DFT results

optB88-vdW run on Pd₂In₃ [P3̄m1] finished: density of states within about 0.2 eV of the Fermi energy = 0.326 states/eV per atom
LAK run on RhAgCu₄ [F4̄3m] finished: density of states within about 0.2 eV of the Fermi energy = 0.426 states/eV per atom